Q: What does HSE06 give for C on O's site in monoclinic HfO2 (P21/c) (on the O site with 3 Hf neighbours at a mean 2.08 Å, net spin 0 μB at charge +4 and 1 μB at charge +3, in a metastable form at charge +3) (remark: it has rearranged away from the named sites)?
A: The generalised configuration coordinate offset ΔQ between the +4 and +3 charge states is 2.63 amu^½ Å and the ΔR$_{max}$ between charge states +4 and +3 is 0.18 Å.